gas-phase dissociative ionization e⁻ + iPrCpH → C8H11 (SMILES C[C](C)C1=CC=CC1) + H⁺ + 2 e⁻, parent molecule: 1-isopropylcyclopentadiene / CCSD(T)//ωB97X-D3(BJ) / 0 K thermochemical limit for the reaction: 16.91 eV
fragmentation of an isolated WF(NH2) molecule into WF⁻ and NH2 upon electron attachment / B2GP-PLYP-D3(BJ)//ωB97X-D3(BJ) (remark: not checked against measurements; a ground state's spin is unsure) / 0 K thermochemical limit for the reaction: 3.38 eV
ion-pair production in the gas phase (e + NiO2 → NiO⁺ + O⁻ + e) / PBE0-D3(BJ)//ωB97X-D3(BJ) (remark: not checked against measurements; a ground state's spin is unsure) / 0 K thermochemical limit for the reaction: 10.79 eV
gas-phase dissociative electron attachment e⁻ + In(allyl) → In⁻ + allyl / ωB97M-V//ωB97X-D3(BJ) (remark: not checked against measurements; a structure keeps a stray imaginary mode; an atom's spin-orbit lowering may be too small) / 0 K thermochemical limit for the reaction: 1.64 eV
dissociative electron ionisation of an isolated PtS2 molecule into PtS⁺, atomic sulfur and 2 outgoing electrons / r²SCAN-D4//ωB97X-D3(BJ) (remark: not checked against measurements) / 0 K thermochemical limit for the reaction: 13.27 eV
the gas-phase dissociative ionization e⁻ + NbBr5 → NbBr4⁺ + Br + 2 e⁻ / B2GP-PLYP-D3(BJ)//ωB97X-D3(BJ) (remark: not checked against measurements) / 0 K thermochemical limit for the reaction: 9.62 eV
gas-phase ion-pair formation e⁻ + SiCl3(dmae) → SiCl3⁻ + dmae⁺ (rearranged) + e⁻, dmae: 2-dimethylaminoethoxo / B2GP-PLYP-D3(BJ)//ωB97X-D3(BJ) (remark: not checked against measurements) / 0 K thermochemical limit for the reaction: 7.03 eV
process SnCl(OH)(g) + e⁻ → Sn(OH)(g) + Cl⁺(g) + 2e⁻ / PBE0-D3(BJ)//ωB97X-D3(BJ) (remark: not checked against measurements) / 0 K thermochemical limit for the reaction: 17.11 eV
gas-phase DEA reaction WHCl3 + e⁻ → WCl3⁻ + H / PBE0-D3(BJ)//ωB97X-D3(BJ) (remark: not checked against measurements) / 0 K thermochemical limit for the reaction: 0.94 eV
gas-phase DEA channel Si(SiH3)F + e⁻ → SiF + SiH3⁻ / CCSD(T)//ωB97X-D3(BJ) (remark: not checked against measurements) / 0 K thermochemical limit for the reaction: 1.02 eV
the gas-phase dissociative ionization e⁻ + TiCl3(OMe) → TiCl3⁺ + OCH3 + 2 e⁻ / B2GP-PLYP-D3(BJ)//ωB97X-D3(BJ) (remark: not checked against measurements) / 0 K thermochemical limit for the reaction: 13.04 eV
dissociative ionization of gaseous SnCl3(OSiH3) to SnCl3⁺ + SiH3O + 2e⁻ by electron impact / ωB97M-V//ωB97X-D3(BJ) (remark: not checked against measurements) / 0 K thermochemical limit for the reaction: 12.44 eV